DFT results

At the EAM (force field) level, the Zr-Pd compound Zr9Pd11 in I4/m (at p = 8 GPa) shows a V/N of 18 A^3/atom. According to PBEsol, calcium lead telluride (CaPb2Te3) in I4/mmm has a formation energy of -0.8 eV per atom. According to r2SCAN, LaInS3 in Cmc21 has a calculated electronic band gap of 2.1 eV. At the PBEsol level, the Pd-Ni-Cd compound PdNi2Cd in P4/mmm shows a longitudinal sound velocity vl (polycrystalline) of 4.859 km/s, a transverse elastic wave velocity in the polycrystal of 2.343 km/s and a Debye temperature from elastic constants of 329.3 K. According to PET-MAD-S 1.6 (machine-learned potential), calcium arsenide (CaAs) in Fm-3m has a formation energy of -0.9 eV per atom. At the r²SCAN+D3(BJ)-ATM level, Ba2Si3O8 in P21 (biaxially strained by +1.5% in the (001) plane, cell otherwise fixed) shows a lowest ω_opt(Γ) (< 0 if imaginary) of 45.50 cm^-1. According to HSE06, K2Li4SbAs in Pmm2 has a calculated electronic band gap of 1.3 eV. According to HSE06, CaTl2Bi2 in P63/mmc (remark: without LO-TO splitting) has a highest phonon wavenumber at q = 0 (without LO–TO splitting) of 149 cm^-1. According to PBEsol+DMFT, FeNi9Cu2 in P4/mmm (-2.4% uniaxial strain along [001]) has a largest lasting magnetic moment of any d shell in the paramagnetic regime of 2.494 μB and a maximum equal-time d-shell moment of 2.728 μB. According to HSE06, the Ti-Mo-Al-Ni compound Ti2Mo8AlNi in P-1 (at p = 3 GPa) has a calculated electronic band gap of 0.0 eV. According to r²SCAN+D3(BJ), VTiSe3Te in Cm (remark: doubtful) has a density of states N(E) averaged over approximately EF ± 0.2 eV of 0.406 states/eV per atom. At the PBEsol level, Al2SiO5 in Cmcm (in the Al2TiO5 lattice) shows an avg. NN distance rNN of 1.821 Å and an avg. NN distance at the Si site (6 neighbors) of 1.863 Å. At the r²SCAN+SOC level, the Zn-Al compound ZnAl5 in Cmmm shows a density of states N(E) averaged over approximately EF ± 0.2 eV of 0.308 states/eV per atom. According to PBEsol, the Ag-Cu-In compound AgCu2In4 in R-3m has a second-order elastic constant C33 of 128.9 GPa, a second-order elastic constant C44 of 33.96 GPa, a Poisson's ratio (Voigt–Reuss–Hill average) of 0.345, a longitudinal sound velocity vl (polycrystalline) of 3.664 km/s, a transverse elastic wave velocity in the polycrystal of 1.784 km/s and a Debye temperature from elastic constants of 218.8 K. At the HSE12s level, the Fe-Co-Pt-Ni compound Fe2Co3PtNi2 in Pmm2 (remark: doubtful: the cell isn't fully relaxed) shows a calculated electronic band gap of 0.0 eV. At the rev-vdW-DF2 level, thallium gallium chloride (TlGaCl6) in C2 shows an imaginary part of the refractive index at 193 nm of 0.490.